With r²SCAN ΔSCF on r²SCAN+rVV10 geometries, we obtain for a surface Mo atom (bonded to 10 Mo, and to Cl of the adsorbate; level with the adsorbate-free surface's top heavy atom; one of 6 alike) beside reacted WOCl4 (split into Cl3OW (on Mo) and Cl (on Mo)) on bare Mo(110) (coverage 0.89 per nm²) (remark: its lab check passed, but had no case like this; other products may be lower) a binding energy of the Mo 3d5/2 photoemission line (zero at the Fermi level, calibrated using one measured line) of 227.73 eV, a Mo 3d5/2 relative binding energy (substrate line set to zero) of -0.17 eV, an initial-state Mo 3d5/2 chemical shift referenced to the substrate signal of -0.02 eV and a final-state component of the Mo 3d5/2 CLS (referenced to the substrate line) of -0.15 eV.